* copper germanide (Cu<sub>2</sub>Ge) [P4/nmm, tetragonal], neutral Ge self-interstitial, supercell of 24 atoms: WC DOS within ~0.4 eV of E<sub>F</sub> 0.290 states/eV per atom